First-principles data

Within r2SCAN, an O atom (bonded to 2 In and 1 Ga; 2.75 Å from the defect) at interstitial H (charge +1; as a hydroxyl; nearest metals In at 2.6 Å, In at 2.6 Å, In at 2.8 Å, Ga at 3.3 Å and In at 3.3 Å) in non-crystalline InGaZnO₄ (remark: not checked against measurements; a learned potential made the glass; without the cell's charged background, about 0.2 eV higher per unit of positive charge; with the core hole its sign may differ) is found to have an O 1s binding energy shift in the initial-state approximation, relative to the O mean in the pristine film of -0.22 eV and an O 1s binding energy shift without final-state effects, relative to the same atom in the absence of the defect of 0.14 eV.